Calculated properties

compound; method; remark; result
Fm-3m CaO(100) on I-4 Cu2ZnSnS4(001); r²SCAN+rVV10; -; "interface separation energy 0.88 J m⁻²; shortest interatomic distance across the interface 1.93 angstrom; interface dipole -2.17 eV"
Na(110) on C(0001) (graphite structure); r²SCAN+rVV10; this method failed its lab check; "work of interfacial separation per unit area 0.41 J m⁻²; work of adhesion (capped at twice the metal surface energy) 0.41 J m⁻²"
pyrochlore gadolinium titanate (100)/cubic strontium oxide (100); r²SCAN+rVV10; -; "interface separation energy 1.09 J m⁻²; interface dipole 1.79 eV"
rhombohedral iridium trifluoride (0001)/trigonal gallium arsenate (0001); r²SCAN+rVV10; -; interface separation energy 2.15 J m⁻²
tetragonal niobium arsenide (001)/orthorhombic germanium monosulfide (100); r²SCAN+rVV10; this method failed a lab check: work of separation; interface separation energy 0.75 J m⁻²
Pm-3m ZrIr3(111) on Pn-3m SiC2N4(111); r²SCAN+rVV10; this method failed a lab check: work of separation; interface separation energy 1.34 J m⁻²
tetragonal niobium arsenide (001)/cubic iron (110); r²SCAN+rVV10; the work of separation and contact potential missed their lab checks; "interface separation energy 3.15 J m⁻²; Φ(film) − Φ(substrate) -0.57 eV"
monoclinic Ni3Sn4 (100)/orthorhombic zinc silicon nitride (120); r²SCAN+rVV10; this method failed a lab check: work of separation; interface separation energy 1.78 J m⁻²
Fd-3m Si(111) on P3221 CaIr2P2(0001); r²SCAN+rVV10; -; "interface separation energy 2.66 J m⁻²; interface dipole 0.23 eV"
hexagonal copper(II) sulfide (0001)/corundum-type Mg4Nb2O9 (0001); r²SCAN+rVV10; this method failed a lab check: work of separation; interface separation energy 0.59 J m⁻²
trigonal germanium dioxide (10-10)/antifluorite lithium oxide (111); r²SCAN+rVV10; -; "interface separation energy 1.21 J m⁻²; interface dipole 2.90 eV"
rhombohedral indium monoselenide (0001)/cubic silicon (111); r²SCAN+rVV10; -; "interface separation energy 0.91 J m⁻²; interface dipole 1.29 eV"
trigonal Sb2Te (0001)/cubic boron arsenide (111)B; r²SCAN+rVV10; this method failed a lab check: work of separation; interface separation energy 0.58 J m⁻²
I41md TaAs(001) on Pnma SrCO3(101); r²SCAN+rVV10; this method failed a lab check: work of separation; interface separation energy 0.33 J m⁻²
F-43m ZnS(111)A on R-3m YOF(0001); r²SCAN+rVV10; -; "interface separation energy 0.69 J m⁻²; shortest interatomic distance across the interface 2.16 angstrom; interface dipole 0.55 eV"
tetragonal niobium arsenide (001)/cubic indium phosphide (110); r²SCAN+rVV10; this method failed a lab check: work of separation; interface separation energy 0.83 J m⁻²
C2/c Ta2O5(100) on P41212 SiO2(101); r²SCAN+rVV10; -; "interface separation energy 2.17 J m⁻²; interface dipole 0.31 eV"
Fm-3m Li2Se(110) on P3121 GeO2(10-11); r²SCAN+rVV10; -; "interface separation energy 0.93 J m⁻²; interface dipole -0.51 eV"
hexagonal palladium silicide (10-10)/monoclinic strontium metasilicate (10-1); r²SCAN+rVV10; this method failed a lab check: work of separation; interface separation energy 0.97 J m⁻²
silicon nitride (10−10) (α-silicon nitride structure) with a CuZn (110) overlayer; r²SCAN+rVV10; this method failed its lab check; work of interfacial separation per unit area 1.74 J m⁻²
monoclinic niobium triselenide (001)/rhombohedral germanium telluride (11-20); r²SCAN+rVV10; this method failed a lab check: work of separation; interface separation energy 0.35 J m⁻²
Fd-3m Si(111) on Cmcm InVO4(010); r²SCAN+rVV10; -; "interface separation energy 2.24 J m⁻²; interface dipole -2.52 eV"
tetragonal Ti4O5 (001)/tetragonal niobium phosphide (001); r²SCAN+rVV10; the work of separation and contact potential missed their lab checks; "interface separation energy 1.83 J m⁻²; Φ(film) − Φ(substrate) -2.50 eV"
trigonal selenium (10-10)/trigonal germanium dioxide (10-10); r²SCAN+rVV10; -; "interface separation energy 0.25 J m⁻²; shortest interatomic distance across the interface 3.17 angstrom; interface dipole -0.06 eV"